Simulation summary

Formula & Space group & Case & Theory & Remark & Result \\
\hline
Ge$_3$Si & I-42d, #122 & - & MACE-MPA-0 (machine-learned potential) & - & formation enthalpy 0.01 eV per atom \\
UReB$_4$ & Cmmm, #65 & (010) surface, t$_{film}$ = 4.6 Å & PBEsol & - & density of states within about 0.2 eV of the Fermi energy 0.769 states/eV per atom \\
Co$_3$Al$_2$Si & P4/mmm, #123 & - & HSE06 & - & total magnetic moment per atom 0.32 μB per atom \\
Co$_3$Si & Pmmn, #59 & (100) surface, t$_{film}$ = 4.0 Å & r²SCAN & - & total magnetic moment per atom 1.26 μB per atom \\
SrCaAg$_3$ & Cmcm, #63 & - & PET-MAD-S 1.6 (machine-learned potential) & - & mean atomic volume 26.7 A^3/atom \\
AuNi$_5$Te$_8$ & I-4m2, #119 & platinum-for-nickel substitution (4-fold site), 1 of 10 replaced & r2SCAN+rVV10 & - & density of states within about 0.4 eV of the Fermi energy 0.560 states/eV per atom \\
RbAgC2 & P4/mmm & As substituting for C, 1 in 16 & PBEsol & - & net magnetic moment of the simulation cell (spin only) 1 μB; highest spin magnetic moment among all atomic sites 0.318 μB \\
Y$_3$PtAu$_2$In$_3$ & P-62m, #189 & - & PBEsol & - & density of states within about 0.2 eV of the Fermi energy 0.466 states/eV per atom \\
Co$_4$Ni$_3$ & Immm, #71 & (100) surface, t$_{film}$ = 3.6 Å & vdW-DF-cx & - & density of states within about 0.2 eV of the Fermi energy 1.446 states/eV per atom; spin polarisation of the electronic states near the Fermi level -76.05 %; highest spin magnetic moment among all atomic sites 1.881 μB \\
Sc$_8$SnGe$_3$N$_2$ & Amm2, #38 & - & r²SCAN & - & density of states within about 0.4 eV of the Fermi energy 0.651 states/eV per atom; Sc$_4$Sn$_2$N–Sc$_4$Ge$_2$N mixing energy (I4/mmm endmembers as reference) 12.48 meV per atom \\
HfTiCu & I4mm, #107 & - & PBEsol & - & Debye temperature (elastic) 322.6 K \\
beryllium selenide & P-3m1, #164 & - & r2SCAN+D3(BJ) & - & hole eff. mass (directional harmonic avg.) 0.488 m0; arithmetic mean of the Voigt and Reuss shear moduli 21.81 GPa; VRH Young's modulus 54.78 GPa; second-order elastic constant C$_{11}$ 144.7 GPa; second-order elastic constant C$_{12}$ 38.20 GPa; second-order elastic constant C$_{13}$ 4.75 GPa \\
TiCu$_2$Sb & P4/mmm, #123 & neutral titanium vacancy defect, 32-atom supercell & r²SCAN & - & average nearest-neighbor outward relaxation at the defect site -0.042 angstrom; largest host-atom relaxation distance 0.077 angstrom \\
Pt$_6$Ni$_5$Al & C2/m, #12 & (100) surface, t$_{film}$ = 19.4 Å & r²SCAN & doubtful & vacuum work function 5.01 eV \\
Sc4NiCu2Ga & R-3m & (11-20) surface, 11.4 Å film & r²SCAN & - & vacuum work function 3.64 eV \\
AgCu$_2$Ga$_2$ & P4/mbm, #127 & - & PBEsol & - & density of states within about 0.4 eV of the Fermi energy 0.210 states/eV per atom \\